Calculated properties

Pb2Sb2Te4S in P-3m1, #164, temperature: 600, bands: hse06, doping: 19 by r2SCAN's bands fitted to HSE06's (without spin-orbit coupling) → Eg (HSE06) of the input bands (negative values indicate overlap) 0.65 eV
Lu3Au3Sb4 in I-43d, temperature: 600, bands: hse06, doping: 19 by r2SCAN's bands fitted to HSE06's (without spin-orbit coupling) → Eg (HSE06) of the input bands (negative values indicate overlap) 1.00 eV